First-principles data

We ran r²SCAN on tetragonal LaGeS (No. 129) and found that its average DOS within approximately ±0.2 eV of the Fermi level is 0.408 states/eV per atom, its direction-averaged Drude plasma frequency is 5.121 eV, its bare in-plane plasma frequency ω_p,ab is 6.230 eV, its ω_p ∥ c is 1.022 eV, its ρ × λ (directional average) is 17.07 10⁻¹⁶ Ω m² and its in-plane ρλ product is 11.72 10⁻¹⁶ Ω m². When rhombohedral NaSc2BiO6 (No. 146) (at 16 GPa) is calculated with SevenNet-0 (machine-learned potential), the frequency of the lowest Γ-point optical mode (negative values denote imaginary frequencies) is 152.1 cm^-1.